First-principles data

According to r2SCAN+rVV10, K2PbTh2Te6 in C2/m, #12 has an electron effective mass of 1.30 m_e.
At the r2SCAN+rVV10 level, Cs8Au4HBr3 in R-3m shows a distance to the convex hull of 84 meV atom⁻¹, a cohesive energy of 2.65 eV/atom, a D_calc of 4.83 g/cm3 and a formation energy with SOC of -0.853 eV/atom.
According to DFT (r2SCAN), BaEu2(PO4)2 in R-3m, #166 has a mean atomic volume of 13.3 Å^3/atom.
According to hybrid DFT (HSE06), NaPtAlO4 in Imma, #74 has a calculated VBM–CBM gap of 3.66 eV.
According to DFT (r2SCAN), PdAg2Au in F-43m, #216 has an ε_2 at 0.5 eV excluding the intraband (Drude) term of 82, an ε_2 at 0.75 eV excluding the intraband (Drude) term of 16, an ε_2 at 1 eV excluding the intraband (Drude) term of 7.5, an ε_2 at 1.25 eV excluding the intraband (Drude) term of 8.0, an ε_2 at 1.5 eV excluding the intraband (Drude) term of 11 and an ε_2 at 2 eV excluding the intraband (Drude) term of 9.9.
According to r2SCAN+rVV10, La12Co5Ir in C2/m has a mean atomic volume of 30.3 Å^3/atom.
At the DFT (r2SCAN) level, MgAg5Sn in C2/c, #15 shows a DOS at the Fermi level of 0.28 per eV per atom.
At the r2SCAN+rVV10 level, Sr8PdN4 in R-3m shows an incompressibility of 34 GPa.